## Al(C2H5)3 adsorbate on the NiAl(110) slab with mixed Al–Ni termination and a pre-existing adlayer of 3.2 C2H5 units per nm², 0.94 nm² surface supercell
rev-vdW-DF2 results
d_min(Al–Ni), adsorbate Al to surface Ni: 2.57 Å
shortest aluminum-aluminum bond from adsorbate to surface: 2.73 Å
d_min(C–Al), adsorbate C to surface Al: 2.32 Å
length of the longest Al-C bond within the adsorbed species: 2.18 Å
length of the longest C-C bond within the adsorbed species: 1.54 Å

## AlH(Me-amd)* on Ni(111), Me-amd: N,N'-dimethylacetamidinate
rev-vdW-DF2 results
remark: some starts fell apart, so it may be short-lived
d_min(Al–Ni), adsorbate Al to surface Ni: 2.34 Å
d_min(N–Ni), adsorbate N to surface Ni: 1.97 Å
d_min(C–Ni), adsorbate C to surface Ni: 2.03 Å
Al–N bond distance in the adsorbate: 1.97 Å
length of the longest C-N bond within the adsorbed species: 1.46 Å
Al–C bond distance in the adsorbate: 2.51 Å